Relaxed structures from a DFT study of Ta(HI)(NH)I4 adsorbed on N-terminated ε-TaN(10-11)

They can include metastable forms and reference structures, such as a clean host or a free molecule. Learned potentials proposed many of the starting structures, and made any amorphous part.

A slab (H2I5N49Ta49), relaxed in rev-vdW-DF2 with the first 56 atoms held:
105
Lattice="10.7408 0 0 0 10.4199 0 0 0 27.5" pbc="T T F"
N 3.712 1.023 6
N 9.083 3.628 6
N 3.712 6.233 6
N 9.083 8.838 6
Ta 5.541 0 6.553
Ta 0.17 2.605 6.553
Ta 5.541 5.21 6.553
Ta 0.17 7.815 6.553
Ta 2.224 0 6.961
N 7.594 0.559 6.961
Ta 7.594 2.605 6.961
N 2.224 3.164 6.961
Ta 2.224 5.21 6.961
N 7.594 5.769 6.961
Ta 7.594 7.815 6.961
N 2.224 8.374 6.961
Ta 9.648 0 7.369
Ta 4.277 2.605 7.369
Ta 9.648 5.21 7.369
Ta 4.277 7.815 7.369
N 0.735 1.023 7.922
N 6.106 3.628 7.922
N 0.735 6.233 7.922
N 6.106 8.838 7.922
N 5.292 1.023 8.447
N 10.662 3.628 8.447
N 5.292 6.233 8.447
N 10.662 8.838 8.447
Ta 7.12 0 9
Ta 1.75 2.605 9
Ta 7.12 5.21 9
Ta 1.75 7.815 9
Ta 3.803 0 9.408
N 9.174 0.559 9.408
Ta 9.174 2.605 9.408
N 3.803 3.164 9.408
Ta 3.803 5.21 9.408
N 9.174 5.769 9.408
Ta 9.174 7.815 9.408
N 3.803 8.374 9.408
Ta 0.486 0 9.816
Ta 5.857 2.605 9.816
Ta 0.486 5.21 9.816
Ta 5.857 7.815 9.816
N 2.315 1.023 10.369
N 7.685 3.628 10.369
N 2.315 6.233 10.369
N 7.685 8.838 10.369
N 6.872 1.023 10.894
N 1.501 3.628 10.894
N 6.872 6.233 10.894
N 1.501 8.838 10.894
Ta 8.7 0 11.447
Ta 3.33 2.605 11.447
Ta 8.7 5.21 11.447
Ta 3.33 7.815 11.447
N 0.002 0.553 11.847
N 5.386 3.156 11.848
Ta 5.383 5.199 11.833
Ta 5.39 10.411 11.849
Ta 0.011 2.598 11.853
N 0.012 5.767 11.852
Ta 0.016 7.81 11.851
N 5.392 8.367 11.857
Ta 7.449 2.6 12.271
Ta 2.074 5.211 12.258
Ta 7.451 7.81 12.275
Ta 2.062 10.412 12.26
N 3.892 1.017 12.794
N 9.27 3.646 12.807
N 3.91 6.224 12.786
N 9.271 8.841 12.799
N 3.049 3.609 13.323
N 3.048 8.808 13.324
N 8.437 0.993 13.427
N 8.434 6.21 13.41
Ta 4.96 2.612 13.91
Ta 10.395 5.206 13.905
Ta 4.986 7.821 13.928
Ta 10.363 10.383 13.899
Ta 1.526 2.578 14.233
N 1.626 0.558 14.319
N 6.921 3.148 14.259
Ta 6.878 5.162 14.333
N 1.649 5.798 14.296
Ta 1.505 7.802 14.256
N 6.973 8.431 14.254
Ta 6.828 10.417 14.253
Ta 3.716 0.017 14.595
Ta 3.737 5.241 14.598
Ta 9.032 2.692 14.712
Ta 9.068 7.833 14.712
N 0.101 3.582 15.098
N 5.372 6.184 15.148
N 0.029 8.784 15.137
N 5.337 0.965 15.159
N 8.392 4.61 15.792
H 9.044 5.43 15.972
I 9.267 0.889 16.961
I 8.17 7.677 17.333
Ta 8.375 3.416 17.399
I 5.677 3.407 17.617
I 10.564 4.542 18.483
I 7.8 2.479 20.321
H 9.271 2.319 21.043

A slab (H2I5N49Ta49), relaxed in rev-vdW-DF2 with the first 56 atoms held:
105
Lattice="10.7408 0 0 0 10.4199 0 0 0 27.5" pbc="T T F"
N 3.712 1.023 6
N 9.083 3.628 6
N 3.712 6.233 6
N 9.083 8.838 6
Ta 5.541 0 6.553
Ta 0.17 2.605 6.553
Ta 5.541 5.21 6.553
Ta 0.17 7.815 6.553
Ta 2.224 0 6.961
N 7.594 0.559 6.961
Ta 7.594 2.605 6.961
N 2.224 3.164 6.961
Ta 2.224 5.21 6.961
N 7.594 5.769 6.961
Ta 7.594 7.815 6.961
N 2.224 8.374 6.961
Ta 9.648 0 7.369
Ta 4.277 2.605 7.369
Ta 9.648 5.21 7.369
Ta 4.277 7.815 7.369
N 0.735 1.023 7.922
N 6.106 3.628 7.922
N 0.735 6.233 7.922
N 6.106 8.838 7.922
N 5.292 1.023 8.447
N 10.662 3.628 8.447
N 5.292 6.233 8.447
N 10.662 8.838 8.447
Ta 7.12 0 9
Ta 1.75 2.605 9
Ta 7.12 5.21 9
Ta 1.75 7.815 9
Ta 3.803 0 9.408
N 9.174 0.559 9.408
Ta 9.174 2.605 9.408
N 3.803 3.164 9.408
Ta 3.803 5.21 9.408
N 9.174 5.769 9.408
Ta 9.174 7.815 9.408
N 3.803 8.374 9.408
Ta 0.486 0 9.816
Ta 5.857 2.605 9.816
Ta 0.486 5.21 9.816
Ta 5.857 7.815 9.816
N 2.315 1.023 10.369
N 7.685 3.628 10.369
N 2.315 6.233 10.369
N 7.685 8.838 10.369
N 6.872 1.023 10.894
N 1.501 3.628 10.894
N 6.872 6.233 10.894
N 1.501 8.838 10.894
Ta 8.7 0 11.447
Ta 3.33 2.605 11.447
Ta 8.7 5.21 11.447
Ta 3.33 7.815 11.447
N 0.028 0.566 11.812
N 5.385 3.162 11.848
Ta 5.38 5.207 11.843
Ta 5.388 10.418 11.841
Ta 0.015 2.605 11.857
N 0.012 5.764 11.878
Ta 0.017 7.807 11.87
N 5.379 8.372 11.851
Ta 7.444 2.614 12.274
Ta 2.052 5.215 12.284
Ta 7.433 7.808 12.262
Ta 2.083 10.409 12.256
N 3.915 1.028 12.776
N 9.265 3.624 12.818
N 3.887 6.238 12.78
N 9.27 8.842 12.799
N 8.427 0.983 13.295
N 3.063 3.595 13.368
N 8.424 6.191 13.393
N 3.036 8.779 13.376
Ta 10.377 0.003 13.84
Ta 4.999 2.575 13.914
Ta 10.333 5.135 13.943
Ta 4.957 7.78 13.891
N 1.648 0.578 14.273
Ta 1.51 2.573 14.284
N 6.986 3.206 14.289
Ta 6.854 5.188 14.255
N 1.579 5.845 14.309
Ta 1.465 7.846 14.341
N 6.941 8.409 14.272
Ta 6.962 0.004 14.401
Ta 3.732 0.039 14.626
Ta 3.72 5.219 14.634
Ta 9.083 2.431 14.676
Ta 8.927 7.986 14.681
N 5.364 6.172 15.149
N 5.356 0.977 15.191
N 10.725 3.485 15.159
N 10.678 8.95 15.347
N 8.04 1.174 16.04
Ta 9.355 10.113 16.462
I 8.893 5.898 16.625
H 7.336 1.504 16.712
I 3.275 8.572 16.718
I 3.009 3.74 16.932
H 1.805 1.54 17.519
I 0.688 0.669 18.398
I 8.236 9.353 18.856

A slab (H2I5N49Ta49), relaxed in rev-vdW-DF2 with the first 56 atoms held:
105
Lattice="10.7408 0 0 0 10.4199 0 0 0 27.5" pbc="T T F"
N 3.712 1.023 6
N 9.083 3.628 6
N 3.712 6.233 6
N 9.083 8.838 6
Ta 5.541 0 6.553
Ta 0.17 2.605 6.553
Ta 5.541 5.21 6.553
Ta 0.17 7.815 6.553
Ta 2.224 0 6.961
N 7.594 0.559 6.961
Ta 7.594 2.605 6.961
N 2.224 3.164 6.961
Ta 2.224 5.21 6.961
N 7.594 5.769 6.961
Ta 7.594 7.815 6.961
N 2.224 8.374 6.961
Ta 9.648 0 7.369
Ta 4.277 2.605 7.369
Ta 9.648 5.21 7.369
Ta 4.277 7.815 7.369
N 0.735 1.023 7.922
N 6.106 3.628 7.922
N 0.735 6.233 7.922
N 6.106 8.838 7.922
N 5.292 1.023 8.447
N 10.662 3.628 8.447
N 5.292 6.233 8.447
N 10.662 8.838 8.447
Ta 7.12 0 9
Ta 1.75 2.605 9
Ta 7.12 5.21 9
Ta 1.75 7.815 9
Ta 3.803 0 9.408
N 9.174 0.559 9.408
Ta 9.174 2.605 9.408
N 3.803 3.164 9.408
Ta 3.803 5.21 9.408
N 9.174 5.769 9.408
Ta 9.174 7.815 9.408
N 3.803 8.374 9.408
Ta 0.486 0 9.816
Ta 5.857 2.605 9.816
Ta 0.486 5.21 9.816
Ta 5.857 7.815 9.816
N 2.315 1.023 10.369
N 7.685 3.628 10.369
N 2.315 6.233 10.369
N 7.685 8.838 10.369
N 6.872 1.023 10.894
N 1.501 3.628 10.894
N 6.872 6.233 10.894
N 1.501 8.838 10.894
Ta 8.7 0 11.447
Ta 3.33 2.605 11.447
Ta 8.7 5.21 11.447
Ta 3.33 7.815 11.447
Ta 0.013 2.597 11.842
Ta 0.018 7.816 11.849
N 5.398 8.381 11.808
Ta 5.384 -0.001 11.854
N 0.016 0.557 11.858
N 5.376 3.158 11.871
Ta 5.387 5.202 11.873
N 0.01 5.769 11.855
Ta 2.073 0.011 12.277
Ta 7.418 2.609 12.277
Ta 2.06 5.202 12.268
Ta 7.456 7.803 12.252
N 3.894 1.022 12.816
N 9.265 3.62 12.791
N 3.895 6.239 12.79
N 9.286 8.847 12.784
N 8.41 1.001 13.331
N 3.057 8.8 13.296
N 3.054 3.585 13.393
N 8.417 6.18 13.376
Ta 4.998 7.806 13.827
Ta 4.973 2.537 13.935
Ta 10.334 5.188 13.902
Ta 10.35 10.415 13.947
N 1.611 0.604 14.288
Ta 1.48 2.585 14.279
N 6.977 3.221 14.337
Ta 6.843 5.243 14.345
N 1.583 5.808 14.285
N 7.013 8.382 14.252
Ta 6.891 10.381 14.273
Ta 1.591 7.827 14.411
Ta 9.086 2.619 14.591
Ta 9.085 7.868 14.636
Ta 3.592 5.357 14.671
Ta 3.721 10.246 14.671
N 5.386 0.888 15.138
N 10.712 3.565 15.154
N 10.728 8.794 15.191
N 5.305 6.324 15.314
N 2.703 9.018 16.042
Ta 4.071 7.581 16.511
I 3.405 3.249 16.606
I 8.659 5.93 16.678
H 1.999 9.347 16.715
I 6.172 8.68 17.855
I 2.497 6.709 18.585
H 4.785 5.31 19.287
I 6.061 4.319 19.603

A slab (H2I5N49Ta49), relaxed in rev-vdW-DF2 with the first 56 atoms held:
105
Lattice="10.7408 0 0 0 10.4199 0 0 0 27.5" pbc="T T F"
N 3.712 1.023 6
N 9.083 3.628 6
N 3.712 6.233 6
N 9.083 8.838 6
Ta 5.541 0 6.553
Ta 0.17 2.605 6.553
Ta 5.541 5.21 6.553
Ta 0.17 7.815 6.553
Ta 2.224 0 6.961
N 7.594 0.559 6.961
Ta 7.594 2.605 6.961
N 2.224 3.164 6.961
Ta 2.224 5.21 6.961
N 7.594 5.769 6.961
Ta 7.594 7.815 6.961
N 2.224 8.374 6.961
Ta 9.648 0 7.369
Ta 4.277 2.605 7.369
Ta 9.648 5.21 7.369
Ta 4.277 7.815 7.369
N 0.735 1.023 7.922
N 6.106 3.628 7.922
N 0.735 6.233 7.922
N 6.106 8.838 7.922
N 5.292 1.023 8.447
N 10.662 3.628 8.447
N 5.292 6.233 8.447
N 10.662 8.838 8.447
Ta 7.12 0 9
Ta 1.75 2.605 9
Ta 7.12 5.21 9
Ta 1.75 7.815 9
Ta 3.803 0 9.408
N 9.174 0.559 9.408
Ta 9.174 2.605 9.408
N 3.803 3.164 9.408
Ta 3.803 5.21 9.408
N 9.174 5.769 9.408
Ta 9.174 7.815 9.408
N 3.803 8.374 9.408
Ta 0.486 0 9.816
Ta 5.857 2.605 9.816
Ta 0.486 5.21 9.816
Ta 5.857 7.815 9.816
N 2.315 1.023 10.369
N 7.685 3.628 10.369
N 2.315 6.233 10.369
N 7.685 8.838 10.369
N 6.872 1.023 10.894
N 1.501 3.628 10.894
N 6.872 6.233 10.894
N 1.501 8.838 10.894
Ta 8.7 0 11.447
Ta 3.33 2.605 11.447
Ta 8.7 5.21 11.447
Ta 3.33 7.815 11.447
Ta 0.012 2.597 11.842
Ta 0.018 7.816 11.849
N 5.398 8.381 11.808
Ta 5.384 -0.001 11.854
N 0.016 0.557 11.858
N 5.376 3.158 11.871
Ta 5.387 5.202 11.873
N 0.01 5.769 11.855
Ta 2.073 0.011 12.277
Ta 7.418 2.609 12.277
Ta 2.06 5.202 12.268
Ta 7.456 7.803 12.252
N 3.894 1.022 12.816
N 9.265 3.62 12.791
N 3.895 6.239 12.79
N 9.286 8.847 12.784
N 8.41 1.001 13.331
N 3.057 8.8 13.296
N 3.054 3.585 13.393
N 8.417 6.18 13.376
Ta 4.998 7.806 13.826
Ta 4.973 2.537 13.935
Ta 10.334 5.188 13.902
Ta 10.35 10.415 13.947
N 1.611 0.604 14.289
Ta 1.48 2.585 14.279
N 6.977 3.222 14.337
Ta 6.844 5.243 14.345
N 1.583 5.808 14.285
N 7.013 8.382 14.252
Ta 6.89 10.381 14.274
Ta 1.592 7.827 14.412
Ta 9.086 2.619 14.591
Ta 9.085 7.868 14.636
Ta 3.592 5.357 14.67
Ta 3.721 10.246 14.671
N 5.386 0.888 15.138
N 10.713 3.565 15.154
N 10.728 8.794 15.191
N 5.306 6.324 15.314
N 2.704 9.016 16.042
Ta 4.072 7.58 16.51
I 3.406 3.251 16.607
I 8.66 5.929 16.678
H 2.001 9.346 16.716
I 6.178 8.684 17.848
I 2.515 6.709 18.597
H 4.808 5.303 19.306
I 6.071 4.296 19.618

A slab (H2I5N49Ta49), relaxed in rev-vdW-DF2 with the first 56 atoms held:
105
Lattice="10.7408 0 0 0 10.4199 0 0 0 27.5" pbc="T T F"
N 3.712 1.023 6
N 9.083 3.628 6
N 3.712 6.233 6
N 9.083 8.838 6
Ta 5.541 0 6.553
Ta 0.17 2.605 6.553
Ta 5.541 5.21 6.553
Ta 0.17 7.815 6.553
Ta 2.224 0 6.961
N 7.594 0.559 6.961
Ta 7.594 2.605 6.961
N 2.224 3.164 6.961
Ta 2.224 5.21 6.961
N 7.594 5.769 6.961
Ta 7.594 7.815 6.961
N 2.224 8.374 6.961
Ta 9.648 0 7.369
Ta 4.277 2.605 7.369
Ta 9.648 5.21 7.369
Ta 4.277 7.815 7.369
N 0.735 1.023 7.922
N 6.106 3.628 7.922
N 0.735 6.233 7.922
N 6.106 8.838 7.922
N 5.292 1.023 8.447
N 10.662 3.628 8.447
N 5.292 6.233 8.447
N 10.662 8.838 8.447
Ta 7.12 0 9
Ta 1.75 2.605 9
Ta 7.12 5.21 9
Ta 1.75 7.815 9
Ta 3.803 0 9.408
N 9.174 0.559 9.408
Ta 9.174 2.605 9.408
N 3.803 3.164 9.408
Ta 3.803 5.21 9.408
N 9.174 5.769 9.408
Ta 9.174 7.815 9.408
N 3.803 8.374 9.408
Ta 0.486 0 9.816
Ta 5.857 2.605 9.816
Ta 0.486 5.21 9.816
Ta 5.857 7.815 9.816
N 2.315 1.023 10.369
N 7.685 3.628 10.369
N 2.315 6.233 10.369
N 7.685 8.838 10.369
N 6.872 1.023 10.894
N 1.501 3.628 10.894
N 6.872 6.233 10.894
N 1.501 8.838 10.894
Ta 8.7 0 11.447
Ta 3.33 2.605 11.447
Ta 8.7 5.21 11.447
Ta 3.33 7.815 11.447
N 0.013 0.553 11.847
Ta 0.018 2.597 11.849
N 5.38 3.157 11.848
Ta 5.397 5.197 11.849
Ta 0.017 7.802 11.848
Ta 5.386 0 11.862
N 0.012 5.758 11.852
N 5.381 8.373 11.855
Ta 7.426 2.595 12.269
Ta 2.066 5.203 12.276
Ta 7.435 7.827 12.271
Ta 2.065 10.417 12.258
N 3.902 1.045 12.802
N 9.267 3.633 12.775
N 3.907 6.223 12.78
N 9.27 8.843 12.773
N 8.435 6.213 13.333
N 8.424 0.98 13.374
N 3.029 3.59 13.382
N 3.04 8.766 13.372
Ta 4.969 2.606 13.918
Ta 10.345 5.191 13.918
Ta 4.987 7.778 13.908
Ta 10.343 10.375 13.892
Ta 6.907 5.202 14.246
N 1.585 0.562 14.268
Ta 1.502 2.572 14.335
N 6.969 3.192 14.299
N 1.643 5.773 14.336
Ta 1.502 7.779 14.308
N 6.993 8.426 14.297
Ta 6.862 10.413 14.304
Ta 3.625 0.05 14.631
Ta 9.049 2.665 14.63
Ta 3.692 5.225 14.617
Ta 9.106 7.804 14.612
N 5.399 6.172 15.122
N 10.732 8.792 15.145
N 10.706 3.579 15.159
N 5.372 0.977 15.329
N 4.464 3.641 15.867
H 5.255 4.072 16.383
I 8.623 0.785 16.692
Ta 4.134 1.843 16.68
I 3.181 8.501 16.713
I 8.454 6.255 16.871
I 1.596 2.056 17.621
H 7.114 7.006 17.725
I 5.418 1.046 18.921

A slab (H2I5N49Ta49, net moment 1 μB), relaxed in rev-vdW-DF2 with the first 56 atoms held:
105
Lattice="10.7408 0 0 0 10.4199 0 0 0 27.5" pbc="T T F"
N 3.712 1.023 6
N 9.083 3.628 6
N 3.712 6.233 6
N 9.083 8.838 6
Ta 5.541 0 6.553
Ta 0.17 2.605 6.553
Ta 5.541 5.21 6.553
Ta 0.17 7.815 6.553
Ta 2.224 0 6.961
N 7.594 0.559 6.961
Ta 7.594 2.605 6.961
N 2.224 3.164 6.961
Ta 2.224 5.21 6.961
N 7.594 5.769 6.961
Ta 7.594 7.815 6.961
N 2.224 8.374 6.961
Ta 9.648 0 7.369
Ta 4.277 2.605 7.369
Ta 9.648 5.21 7.369
Ta 4.277 7.815 7.369
N 0.735 1.023 7.922
N 6.106 3.628 7.922
N 0.735 6.233 7.922
N 6.106 8.838 7.922
N 5.292 1.023 8.447
N 10.662 3.628 8.447
N 5.292 6.233 8.447
N 10.662 8.838 8.447
Ta 7.12 0 9
Ta 1.75 2.605 9
Ta 7.12 5.21 9
Ta 1.75 7.815 9
Ta 3.803 0 9.408
N 9.174 0.559 9.408
Ta 9.174 2.605 9.408
N 3.803 3.164 9.408
Ta 3.803 5.21 9.408
N 9.174 5.769 9.408
Ta 9.174 7.815 9.408
N 3.803 8.374 9.408
Ta 0.486 0 9.816
Ta 5.857 2.605 9.816
Ta 0.486 5.21 9.816
Ta 5.857 7.815 9.816
N 2.315 1.023 10.369
N 7.685 3.628 10.369
N 2.315 6.233 10.369
N 7.685 8.838 10.369
N 6.872 1.023 10.894
N 1.501 3.628 10.894
N 6.872 6.233 10.894
N 1.501 8.838 10.894
Ta 8.7 0 11.447
Ta 3.33 2.605 11.447
Ta 8.7 5.21 11.447
Ta 3.33 7.815 11.447
N 5.378 3.174 11.84
Ta 5.376 5.211 11.848
Ta 0.02 7.801 11.848
Ta 5.391 10.394 11.838
N 0.01 0.557 11.858
Ta 0.012 2.601 11.861
N 0.023 5.76 11.86
N 5.376 8.353 11.853
Ta 7.447 2.605 12.258
Ta 2.079 5.206 12.282
Ta 7.436 7.815 12.256
Ta 2.072 10.416 12.267
N 3.912 1.005 12.796
N 9.269 3.632 12.81
N 3.885 6.221 12.82
N 9.275 8.835 12.794
N 8.434 6.229 13.301
N 8.426 1.008 13.364
N 3.039 3.585 13.422
N 3.047 8.826 13.352
Ta 10.343 0.01 13.932
Ta 4.981 2.56 13.88
Ta 10.345 5.214 13.93
Ta 4.954 7.8 13.93
N 6.98 3.254 14.218
Ta 6.888 5.258 14.202
Ta 6.886 10.356 14.228
N 1.607 0.592 14.275
Ta 1.444 2.585 14.27
N 1.597 5.813 14.28
Ta 1.497 7.817 14.264
N 6.997 8.347 14.319
Ta 9.099 7.837 14.596
Ta 3.71 0.018 14.677
Ta 9.03 2.638 14.711
Ta 3.659 5.241 14.731
N 5.426 0.906 15.066
N 5.402 6.195 15.144
N 10.694 3.577 15.167
N 10.738 8.785 15.159
N 4.706 3.532 15.761
H 5.768 3.613 15.832
I 7.676 2.187 17.338
I 3.197 0.982 17.414
I 2.531 5.027 17.464
Ta 4.805 3.362 17.718
I 6.334 5.974 17.947
H 6.705 5.726 19.545
I 4.841 2.999 20.407
